Computed values

r2SCAN + spin-orbit coupling gives CdInSbTe (R3m) a band gap Eg including spin-orbit coupling (r2SCAN) of 0.31 eV.

r2SCAN + spin-orbit coupling gives YMg3P3 (P63/mmc) a band gap Eg including spin-orbit coupling (r2SCAN) of 1.13 eV.

r2SCAN + spin-orbit coupling gives SrGeSe2 (Pmc21) a band gap Eg including spin-orbit coupling (r2SCAN) of 0.88 eV.

r2SCAN + spin-orbit coupling gives C8H18F6O6P2S2 (R-3m) a band gap Eg including spin-orbit coupling (r2SCAN) of 5.61 eV.

r2SCAN + spin-orbit coupling gives C20H13N3S (P-1) a band gap Eg including spin-orbit coupling (r2SCAN) of 2.57 eV.

r2SCAN + spin-orbit coupling gives As2FeRuTa2 (Pm) a band gap Eg including spin-orbit coupling (r2SCAN) of 0.85 eV.

r2SCAN + spin-orbit coupling gives ClFLi2 (P4/nmm) a band gap Eg including spin-orbit coupling (r2SCAN) of 7.38 eV.

r2SCAN + spin-orbit coupling predicts that C7H4Ag3O5P (P21/c) has a band gap Eg including spin-orbit coupling (r2SCAN) of 2.03 eV.